Calculated properties

| Compound | System | Method | Remark | Result |
|---|---|---|---|---|
| reaction Ni(CH2CHCH2)(Cp)* → Ni(Cp)* + CH2CHCH2* on Ni/Si-terminated NiSi(111) precovered with 1.7 CH2CHCH2 per nm² | slab area 1.16 × 10⁻¹⁴ cm² per cell | harmonic transition-state theory on optB88-vdW//rev-vdW-DF2 | the same calculation in rev-vdW-DF2 missed its lab check on clean surfaces' barriers; only an estimate, as no saddle converged; may be too fast, as any rise to the separated fragments isn't counted | log10 k_f(200 °C) in s⁻¹ 9.1; log10 k_f(300 °C) in s⁻¹ 9.9; log10 k_f(400 °C) in s⁻¹ 10.4; log10 of the reactive sticking probability at 300 °C, assuming no blocking by the layer 0.0 |
| reaction Si3H8* → SiH3SiHSiH3* + H* on Si-terminated PtSi(011) (axes b < a < c) precovered with 3.8 CH3 per nm² | slab area 1.58 × 10⁻¹⁴ cm² per cell | harmonic transition-state theory on optB88-vdW//rev-vdW-DF2 | the same calculation in rev-vdW-DF2 missed its lab check on clean surfaces' barriers | log10 k_f(200 °C) in s⁻¹ 9.8; log10 k_f(300 °C) in s⁻¹ 10.1; log10 k_f(400 °C) in s⁻¹ 10.4; log10 of the backward rate constant in site⁻¹ s⁻¹ at 300 °C and unit coverages 0.0; log10 of the reactive sticking probability at 300 °C, assuming no blocking by the layer -0.7 |
| reaction HfH(cyclo[CCHCHCHCH])(NH)Cl* → HfH(cyclo[CCHCHCHCH])(NH)* + Cl* on Hf/N-terminated HfN(100) | - | harmonic transition-state theory on optB88-vdW//rev-vdW-DF2 | the same calculation in rev-vdW-DF2 missed its lab check on barriers | log10 k_f(200 °C) in s⁻¹ 7.8; log10 k_f(300 °C) in s⁻¹ 8.6; log10 k_f(400 °C) in s⁻¹ 9.1; log10 of the backward rate constant in site⁻¹ s⁻¹ at 300 °C and unit coverages 8.8 |
| the reaction Pt(CH2CHCH2)2* + H* → Pt(CH2CHCH2)* + CH3CHCH2* on Pt(111) | - | harmonic transition-state theory on RPBE//rev-vdW-DF2 | the saddle is only one stage's, and another may be higher; DFT didn't follow the whole path | log10 of the forward rate coefficient in s⁻¹ per surface site at 200 °C, for unit coverages of the reactants 4.1; log10 of the forward rate coefficient in s⁻¹ per surface site at 300 °C, for unit coverages of the reactants 5.8; log10 of the forward rate coefficient in s⁻¹ per surface site at 400 °C, for unit coverages of the reactants 7.1; log10 of the backward rate constant in site⁻¹ s⁻¹ at 300 °C and unit coverages 2.8 |